Computed values

V_O point defect at the 180° DW on (010) in o-HfO2 (Pca2_1), with the tetragonal pattern reversed and the polar layers in register, which is locally Pbca, charge +1, defect at (0.25, 0.75, 0.25) of the non-polar parent's cell, 3-fold O site, one defect per 53 Å² of wall, wall moving with oxygen crossing the cation plane; PBEsol on r2SCAN+rVV10 geometries (remark: not checked against measurements; uncorrected for its images' field, which can attract the wall); activation energy of the single wall step that crosses the defect, taken in the easier direction 0.771 eV; ΔE‡ of the domain-wall step through the defect, harder direction 0.861 eV; overall energy barrier for the domain wall to pass the defect, easier direction 0.942 eV; highest overall energy barrier for domain-wall motion past the defect in the harder direction 0.943 eV
AlMe3 adsorbed on α-quartz SiO2(0001) with 9.7 F per nm², coverage 0.70 per nm², reacted: split into AlC2H6F (with F from the surface, on F) and CH3 (on Si), 1 Al-C bond opened; r2SCAN+rVV10 (remark: not checked against measurements; counts from the monomer, though the vapour can be largely dimers; other products may be lower); energy change on reactive adsorption of the gas-phase molecule (negative if exothermic) -1.39 eV
initially bare amorphous InGaZnO4, after replacing 1.7 O per nm² by 2 Cl each, removal of one surface atom as ZnCl2(g), 1.16 nm² cell; RPBE//r2SCAN+rVV10 (remark: not checked against measurements; an upper bound; one patch of a glass that a learned potential made); energy required for removal at the least strongly held site found, any ligands being taken from the surface 1.62 eV
the reaction BH2Cl* → BHCl* + H* on W(110); rev-vdW-DF2; boron-hydrogen distance in the activated complex (bond being broken) 2.11 Å; magnitude of the TS imaginary frequency with the slab atoms held fixed 565 cm-1; Bader charge on the adsorbate in the transition state (net) -0.95 e; ΔZPE‡ (forward) -0.12 eV